r2SCAN+D3(BJ)-ATM predicts that a freestanding sheet of tetragonal CdTeMoO₆ (space group No. 113) (number of layers: 2) has a harmonic mean of the directional hole effective masses of 3.890 mₑ.
PBE predicts that tetragonal ScInGa₂Al₄N₈ (space group No. 107) (remark: doubtful: the gap is so narrow that the bands may be inverted) has a harmonic mean of the directional hole effective masses of 0.547 mₑ.
optB88-vdW predicts that a freestanding sheet of monoclinic Bi₃SbSeTe₅ (space group No. 8) (number of layers: 3) has a harmonic mean of the directional hole effective masses of 0.510 mₑ.
PBE predicts that rhombohedral Sc₂InGaO₆ (space group No. 146) has a harmonic mean of the directional hole effective masses of 1.841 mₑ.
PBE+D3(BJ) predicts that monoclinic In₄Se₃S (space group No. 8) has a harmonic mean of the directional hole effective masses of 0.146 mₑ.
PBEsol predicts that monoclinic MgHgZn₂S₄ (space group No. 6) has a harmonic mean of the directional hole effective masses of 0.353 mₑ and a ΔE_mix vs. R3m HgZnS₂ and R3m MgZnS₂ of -1.362 meV atom⁻¹.
GLLB-SC predicts that a sheet of MoSeTe (space group P-3m1) (3 layers) has a harmonic mean of the directional hole effective masses of 0.781 mₑ.
PBEsol predicts that monoclinic Tl₃AsSe₂S (space group No. 8) has a harmonic mean of the directional hole effective masses of 0.291 mₑ, a highest Γ-point phonon frequency of the simulation cell of 334.9 cm^-1 and a ΔE_mix vs. R3m Tl₃AsSe₃ and R3m Tl₃AsS₃ of 1.704 meV atom⁻¹.
PBEsol gives zircon-type LuVO₄ (remark: doubtful) a harmonic mean of the directional hole effective masses of 7.234 mₑ.
r2SCAN predicts that monoclinic In₂B₃AlAs₆ (space group No. 8) has a harmonic mean of the directional hole effective masses of 0.162 mₑ.
PBEsol predicts that orthorhombic Sn₄SiGe₃O₁₆ (space group No. 71) has a harmonic mean of the directional hole effective masses of 1.355 mₑ, a VRH shear modulus G of 110.2 GPa, a VRH Young's modulus of 282.8 GPa, a highest Γ-point phonon frequency of the simulation cell of 788.7 cm^-1 and a ΔE_mix vs. Cmmm SnGeO₄ and Cmmm SnSiO₄ of 2.591 meV atom⁻¹.
LDA gives monoclinic Sn₃S₅Se (space group No. 8) a harmonic mean of the directional hole effective masses of 0.746 mₑ.
LDA predicts that CsPbBrCl2 (space group P4/mmm) has a harmonic mean of the directional hole effective masses of 0.183 mₑ.
optB88-vdW predicts that rhombohedral GeBiSbTe₄ (space group No. 160) has a harmonic mean of the directional hole effective masses of 0.061 mₑ.
PBE gives Mg10ZnCdO12 (space group P-1) (remark: doubtful) a harmonic mean of the directional hole effective masses of 2.445 mₑ.
PBE+D3(BJ) gives a freestanding sheet of monoclinic SiS₂ (space group No. 14) (number of layers: 2) a harmonic mean of the directional hole effective masses of 1.190 mₑ.